{"formula": "uncovered Ru(0001) compared with a SiOCH surrogate, methylated amorphous SiO₂ carrying 2.8 Si-bound CH₃ and 1.4 OH per nm²", "case": "initial uptake of (2,4-dimethylpentadienyl)(ethylcyclopentadienyl)ruthenium after the inhibitor acetic acid (100 Pa; a full layer wherever it stays), precursor partial pressure 10 Pa", "xc": "transition-state theory on r2SCAN+rVV10 (no better than guessing on published processes)", "remark": "this method missed its lab check on sticking probabilities; first steps on ideal surfaces, not a film's selectivity; one patch of a glass that a learned potential made; the slab may have a lower form; this approach missed its lab check on selectivity; uptake on Ru(0001) is rough; uptake on SiOCH may be too low", "log10[uptake rate on Ru(0001) / uptake rate on SiOCH] at 150 °C": -20.7, "log10[uptake rate on Ru(0001) / uptake rate on SiOCH] at 250 °C": -17.9, "log10[uptake rate on Ru(0001) / uptake rate on SiOCH] at 350 °C": -15.7}